First-principles data

crystal  symmetry  case  method  remark  result
zirconium in place of an titanium atom in amorphous Ti₄₂Si₈N₅₀  -  arithmetic mean over sites  r2SCAN meta-GGA  a learned potential made the glass  Bader charge on the Zr atom 2.01 e; Zr Bader volume 11.9 Å³; Zr magmom 0 μ_B; nearest-neighbour distance from Zr 2.12 angstrom
ordered Hf₀.₅Zr₀.₅O₂  Pc, monoclinic  La–Y defect pair (La_Zr–Y_Hf), polar o-phase, (001) planes stacked Hf/Zr/Hf/Zr, q = 0  r2SCAN meta-GGA  -  net atomic charge from Bader analysis for one Zr atom 3.0 Å from the center of the defect 2.65 e; mean Bader charge on the 2 O atoms in the lower-valued of 2 groups at 3.2 Å from the defect centre -1.35 e; O QTAIM charge (single atom, 3.2 Å from the defect centre, higher-valued of 2 site types there) -0.74 e; net atomic charge from Bader analysis for one O atom 3.5 Å from the center of the defect -1.33 e; net atomic charge from Bader analysis for one O atom 3.9 Å from the center of the defect -1.34 e; average partial charge from Bader analysis of 2 oxygen atoms 4.0 Å away from the defect center -1.35 e